First-principles data

According to r²SCAN+rVV10, molybdenum phosphide (MoP) (P3m1) has a density of states within about 0.4 eV of the Fermi energy of 0.369 states/eV per atom. According to AM05, a (10$\bar{1}$0) slab of NbReSi (P$\bar{6}$2m) (11.9 Å film) has a work function Φ of 4.2 eV. According to DFT-PBE, a (110) slab of delta′-dititanium nitride (4.4 Å film) has a work function Φ of 3.2 eV. At the DFT-PBE level, Cd$_2$MgZnS$_2$Se$_2$ (Fmm2) (remark: doubtful) shows an average high-frequency dielectric constant of 6.037 and a polarization-averaged long-wavelength refractive index of 2.457. According to PBE+D3(BJ), a 2D form of NiNb$_2$S$_5$ (Cmcm) (1 layer) (remark: doubtful) has a density of states within about 0.2 eV of the Fermi energy of 0.218 states/eV per atom. According to SevenNet-l3i5 (machine-learned potential), SnGe4Te5 (Cm) has a VRH shear modulus G of 13.08 GPa, a modulus of elasticity (Hill average) of 34.16 GPa, a Voigt-Reuss-Hill Poisson ratio ν$_{VRH}$ of 0.306, an isotropic aggregate V$_P$ of 2.813 km s⁻¹, a transverse elastic wave velocity in the polycrystal of 1.488 km s⁻¹ and a θ$_D$^el of 160.4 K. According to EAM (force field), ZrTa$_5$Au$_2$ (P$\bar{4}$m2) has a B$_0$ of 170 GPa. According to DFT-PBEsol, Se$_7$S (I4/mmm) has a density of states within about 0.4 eV of the Fermi energy of 0.546 states/eV per atom.